Simulation summary

W2TaSi6 [I4/mmm], gap: HSE06, wavelength: 365, period: 100, width: 30, height: 150 / an index that was given by hand (remark: with an index that was given by hand) / wire-grid extinction ratio at 365 nm: 55.5 dB / wire-grid transmittance at 365 nm: 58 % / film's refractive index n at 365 nm: 4.05 / film's extinction coefficient k at 365 nm: 2.31
CuAg3O6 [P1] / Meep, on r2SCAN+U with the gap of HSE06 / wire-grid extinction ratio at 365 nm: 41.1 dB / wire-grid transmittance at 365 nm: 60 %